compound  theory  net QTAIM charge on the adsorbate [e]  Δφ on adsorption at 1.07 nm² per adsorbate [eV]  highest-frequency harmonic mode of the adsorbate [1/cm]
CCHCHCHCCCH2CO/Rh(211) adsorption system  rev-vdW-DF2  -1.01  -0.61  3081